First-principles data

1. hexagonal InY2RbSe4 (P-6m2, #187): r2SCAN+rVV10 Se 4p orbital occupancy per atom 4.8, DOS-weighted average of E − E_VBM over occupied Se 4p states -2.44 eV